Simulation summary

rVV10 predicts that a two-dimensional (2D) nanosheet of Se6Sn2Zr in No. 148 (thickness of 2 layers) (remark: doubtful: the cells may differ in a second way, such as a distortion that only some of them made, so their differences needn't come from the stated change) has an electron affinity of 5.90 eV.
PBEsol predicts that the neutral Te vacancy in Ba4BiOTe in No. 63 (supercell of 28 atoms) (remark: doubtful: it relaxed to a cell whose proportions differ from the given one's by over 8%) has a density of states within about 0.4 eV of the Fermi level of 0.723 states/eV per atom.
PBEsol gives rock-salt hafnium nitride a density of states within about 0.4 eV of the Fermi level of 0.291 states/eV per atom.
r²SCAN predicts that a Ga substitutional on Ge (site 2 of 2) in Ge2Se8SiSn in No. 3 (1 in every 8 substituted) has a lattice constant a of 5.922 Å, a lattice constant b of 9.763 Å, a lattice constant c of 5.943 Å, a mean distance from the doped site to its 4 nearest neighbours of 2.406 Å and a change in volume per atom of -0.839 %.
LDA predicts that the (110) surface of Ga2AsBi in I-42d (19.1 Å film) has an ionization energy of 4.62 eV.
PET-MAD-S 1.6 (machine-learned potential) predicts that Mg2RaS3 in No. 71 has a shear modulus (Hill average) of 32.78 GPa, a Young's modulus (Hill average) of 82.56 GPa, a Poisson's ratio (Hill average) of 0.259, a longitudinal speed of sound in a polycrystal of 4.867 km/s, a transverse speed of sound in a polycrystal of 2.775 km/s and an elastic Debye temperature of 317.8 K.
HSE06 predicts that a Hg substitutional on Ga in Cu2GaZr in No. 225 (1 in every 8 substituted) (remark: doubtful) has a substitution energy of 0.44 eV.
HSE06 gives the (001) surface of CuZn2P2O8 in P-1 (18.4 Å film) an ionization energy of 8.67 eV.
HISS gives Sn2Pb19S15Se6 in Cm (far pair) (remark: doubtful: it includes the strain energy of another functional's geometry) an interaction energy of the pair (negative for attraction) of -0.008 eV.
HSE03 gives a (001)-oriented AsCa2H surface in No. 129 (8.1 Å slab) (remark: doubtful: it includes the strain energy of another functional's geometry) a surface energy of 0.58 J/m2.
HSE06 gives the (010) surface of HfZr2Ti2N5 in Immm (8.9 Å film) a work function of 2.17 eV.
r²SCAN+D3(BJ) predicts that a two-dimensional (2D) nanosheet of AtPoRh in No. 12 (thickness of 2 layers) has a mean distance to the nearest neighbour of 2.739 Å, a height between the outermost atoms of 9.566 Å and a mean spacing of the layers of 6.300 Å.